First-principles data

When vanadium replacing Zr in monoclinic zirconia (charge -2, spin 3/2, about C1 symmetry, nucleus: O with 2 Zr at 1.97 to 2.09 Å and 1 V at 2.05 Å, 2.05 Å from the atom with the most spin) is calculated with r²SCAN on HSE06 geometries (remark: in a test radical the isotropic part was over 25% off the all-electron value), the isotropic ¹⁷O hyperfine coupling a is 1.45 MHz and the axial ¹⁷O hyperfine coupling b (A∥ = a + 2b) is -0.76 MHz.

We ran r²SCAN on HSE06 geometries on Tc replacing Al (TcAl) in α-alumina (charge +3, spin 1/2, about C1 symmetry, nucleus: O with 1 Tc at 1.84 Å and 3 Al at 1.93 to 2.16 Å, 1.84 Å from the atom with the most spin) (remark: in a test radical the isotropic part was over 25% off the all-electron value) and found that its isotropic ¹⁷O hyperfine coupling a is -8.54 MHz and its axial ¹⁷O hyperfine coupling b (A∥ = a + 2b) is -15.0 MHz.

We ran PBEsol on HSE06 geometries on the F–vacancy complex (FO–VHf) in zircon-type hafnium silicate (charge 0, spin 1/2, about C1 symmetry, nucleus: O with 1 Si at 1.69 Å and 1 Hf at 2.39 Å, with the most spin) (remark: this charge is never the stable one) and found that its isotropic ¹⁷O hyperfine coupling a is -17.2 MHz, its axial ¹⁷O hyperfine coupling b (A∥ = a + 2b) is -91.6 MHz, its quadrupole coupling eQVzz/h of ¹⁷O is -9.40 MHz and its net spin on the atom (in its Voronoi cell) is 0.631 electrons.

When the W–vacancy complex (WHf–VO) in ordered Hf0.5Zr0.5O2 (Pc) (polar orthorhombic phase, Hf and Zr in alternate (001) planes, charge +3, spin 1/2, on the O site with 2 Hf and 2 Zr at a mean 2.19 Å, about C1 symmetry, nucleus: O with 1 W at 1.96 Å, 1 Hf at 2.07 Å and 1 Zr at 2.23 Å, 1.96 Å from the atom with the most spin) is calculated with HSE06, the isotropic ¹⁷O hyperfine coupling a is 2.10 MHz, the axial ¹⁷O hyperfine coupling b (A∥ = a + 2b) is -5.35 MHz, the quadrupole coupling eQVzz/h of ¹⁷O is -2.01 MHz, the field-gradient asymmetry η is 0.45, the net spin on the atom (in its Voronoi cell) is 0.038 electrons and the net p spin on the atom (in its PAW sphere) is 0.010 electrons.

When Hf on Si's site next to Sn on Si's site in alpha-quartz SiO2 (P3221) (charge -1, spin 1/2, about C1 symmetry, nucleus: O with 1 Hf at 1.87 Å and 1 Sn at 1.99 Å, 1.99 Å from the atom with the most spin) is calculated with PBEsol on HSE06 geometries (remark: a lower, rearranged state exists), the isotropic ¹⁷O hyperfine coupling a is -15.8 MHz, the axial ¹⁷O hyperfine coupling b (A∥ = a + 2b) is -2.53 MHz, the quadrupole coupling eQVzz/h of ¹⁷O is -2.85 MHz and the net spin on the atom (in its Voronoi cell) is 0.015 electrons.

We ran PBEsol on HSE06 geometries on the C–Nb complex (CO–NbHf) in baddeleyite-type hafnium oxide (charge -2, spin 1/2, on the O site with 4 Hf at a mean 2.20 Å, about C1 symmetry, nucleus: O with 3 Hf at 2.12 to 2.14 Å and 1 Nb at 2.36 Å, 2.36 Å from the atom with the most spin) and found that its isotropic ¹⁷O hyperfine coupling a is -4.71 MHz, its axial ¹⁷O hyperfine coupling b (A∥ = a + 2b) is -1.76 MHz, its quadrupole coupling eQVzz/h of ¹⁷O is -0.63 MHz and its net spin on the atom (in its Voronoi cell) is 0.017 electrons.

When Hf on Y's site next to a vacancy of O in cubic Y2O3 (Ia-3) (charge 0, spin 1/2, on the Y site with 6 O at a mean 2.28 Å, about C1 symmetry, nucleus: O with 4 Y at 2.23 to 2.29 Å, 4.51 Å from the atom with the most spin) is calculated with r²SCAN on HSE06 geometries (remark: in a test radical the isotropic part was over 25% off the all-electron value), the isotropic ¹⁷O hyperfine coupling a is -9.35 MHz and the axial ¹⁷O hyperfine coupling b (A∥ = a + 2b) is -1.90 MHz.

When the In–vacancy complex (InGa–VO) in β-gallium oxide (charge +1, spin 1/2, on the Ga site with 4 O at a mean 1.84 Å and the O site with 3 Ga at a mean 1.91 Å, about Cs symmetry, nucleus: O with 4 Ga at 1.92 to 2.08 Å, 3.99 Å from the atom with the most spin) is calculated with DD-PBE0 on HSE06 geometries (remark: this charge is never the stable one), the isotropic ¹⁷O hyperfine coupling a is -21.8 MHz, the axial ¹⁷O hyperfine coupling b (A∥ = a + 2b) is -3.25 MHz and the net spin on the atom (in its Voronoi cell) is 0.023 electrons.